| Formula | Symmetry | System | Method | Defect formation energy [eV] |
|---|---|---|---|---|
| In2GaSb3 | P3m1 | neutral vacancy on the In sublattice (site 1 of 2), 24-atom supercell, referenced to the pure elements | PET-MAD-S 1.6 (machine-learned potential) | 2.63 |